Computed values

Crystal & Space group & Case & Theory & Reduction limit against Y [V] & Capacity for Y of the first step of reduction [mAh/g] & Oxidation limit against Y [V] & Capacity for Y of the first step of oxidation [mAh/g] \\
\hline
Y3Au4Zn2 & Amm2 & metal: Y & r²SCAN & 0.36 & 31 & 0.47 & 48 \\